At the r2SCAN level, the (001) surface of Ca3CrN3 (Cmcm) (5.0 Å film) shows a conduction band minimum below the vacuum level of 2.74 eV.
According to PBEsol, monoclinic Zn3STeSe (Cc) has a hole conductivity effective mass (directional harmonic mean) of 0.265 m_e and a mixing energy relative to Zn3SSe2 and Zn3STe2 in the Cc structure of 7.522 meV/atom.
At the HSE06 level, Ca3PbGe2O8 (C2) shows a mean atomic volume of 14.6 A^3/atom.
According to PBEsol, Sb substituting for Al in Pt3Al (I4/mcm) (1 in 8) has a N(E) within ~0.4 eV of EF of 0.492 states/eV per atom.
According to PBEsol, the (10-10) surface of hexagonal MgLaRu (P-62m) (thickness t = 6.3 Å) has an E_surf of 0.98 J m-2.
At the HSE06 level, Hf_Y (next to 6 S) in monoclinic Y6Se2S3 (C2/m) (1/18 substitution) shows a substitution energy of 2.21 eV.
At the HSEsol level, the (001) surface of FeCr2S4 (C2/m) (10.2 Å film) shows a total magnetic moment per atom of 1.00 μ_B/atom.
At the PET-OMAD-S (machine-learned potential) level, the (001) surface of MnP-type RhSb (thickness t = 15.8 Å) shows an E_surf of 1.10 J m-2.
According to r2SCAN+rVV10, the (110) surface of tetragonal CrNi5Zn4 (P4/mmm) (thickness t = 7.3 Å) (remark: doubtful) has a N(E) within ~0.2 eV of EF of 0.585 states/eV per atom.
At the optB88-vdW level, Ag substituting for Au in Pd3AuBi6Sb2 (R-3) (1 in 4) shows a N(E) within ~0.4 eV of EF of 0.441 states/eV per atom.
At the PET-OMAD-S (machine-learned potential) level, the (110) surface of AgCu3 (P4/mmm) (7.6 Å film) shows an E_surf of 1.53 J m-2.
According to vdW-DF3-opt2, hexagonal Ba2Sr3InGa5 (P-6m2) has a N(E) within ~0.4 eV of EF of 0.592 states/eV per atom.
At the r2SCAN level, orthorhombic In2Al2NP3 (Pmm2) shows a unit-cell parameter a of 3.887 Å, a unit-cell parameter b of 7.671 Å and a unit-cell edge length c of 5.355 Å.
According to PBEsol, the (11-20) surface of rhombohedral Hf2ZnN (R-3m) (thickness t = 9.6 Å) has an electron work function of 3.41 eV.
According to r2SCAN+D3(BJ), a two-dimensional (2D) nanosheet of monoclinic Hf4S7Se (Cm) (2-layer-thick film) has a ⟨dNN⟩ of 2.548 Å, a thickness between the outermost atoms of 9.017 Å and an average layer-to-layer distance of 5.954 Å.
At the HSE12s level, tetragonal W2IrPt (P4/mmm) shows a calculated band-gap energy of 0.00 eV.
At the SevenNet-0 (machine-learned potential) level, orthorhombic LaNiRuGe2 (F222) shows a K0 of 107 GPa.
According to PBEsol, V_Ca[0] (11-fold site) in monoclinic Ca3Mg2Ga4 (C2/m) (calculated in a cell of 27 atoms) has a N(E) within ~0.4 eV of EF of 0.472 states/eV per atom.
At the HSE06 level, a (10-10)-oriented film of K2AlF6 (thickness ≈ 10 Å, indices referred to the ordered cell, Rb substituted for the outermost K) shows a N(E) within ~0.2 eV of EF of 0.756 states/eV per atom.
According to r2SCAN, S_O (next to 1 Nb and 2 Sc) in monoclinic wolframite scandium orthoniobate (1/16 substitution) has a substitution energy of 4.44 eV.
According to PET-OMat-S (machine-learned potential), Ti4HfGe3 (I4/mcm) has a K0 of 127 GPa.
At the PBEsol level, the (110) surface of tetragonal NbW5Mo4 (P4/mmm) (thickness t = 6.7 Å) shows an electron work function of 4.83 eV.
According to MACE-MPA-0 (machine-learned potential), tetragonal SrCa2Pd2 (P4/mbm) has a single-crystal elastic constant C44 of 21.19 GPa, a Poisson's ratio (Voigt–Reuss–Hill average) of 0.286, a polycrystalline longitudinal elastic wave velocity vl of 3.564 km s⁻¹, a polycrystalline transverse sound velocity of 1.952 km s⁻¹ and a Debye temperature ΘD from the average sound velocity of 214.9 K.
At the TM level, the (101) surface of Mn2Pd3 (I4/mmm) (9.0 Å film) (remark: not the ground state; doubtful: it includes the strain energy of another functional's geometry) shows an E_surf of 2.11 J m-2.